Calculated properties

r²SCAN predicts that the (001) surface of YbPd2Ge2 [I4/mmm] (ending in half a plane of Yb over Ge) has an electron work function of 2.59 eV.
r2SCAN with HSE06 band edges gives F_{Te} in Cu2CdSiTeSe3 [Cm, No. 8] (growth conditions most conducive to defect formation) an E_f(q = +1, EF = E_VBM) of 0.70 eV, an E_f(q = 0, EF = E_VBM) of 2.06 eV and an E_f(q = -1, EF = E_VBM) of 3.44 eV.
HSE06 predicts that the N_{i}–Sn_{Hf} pair in monoclinic hafnia [P21/c, No. 14] (remark: Sn_Hf–N_i(+5) may not be converged; N_i can rearrange into a lower defect) has a pair binding energy (positive means attraction) for Fermi level at the host's own trapped hole's level of 0.67 eV.
r²SCAN predicts that the (0001) surface of UPdSn [P63/mmc] (ending in half a plane of U over PdSn) has a local magnetic moment of the topmost U atoms of 2.83 Bohr magnetons.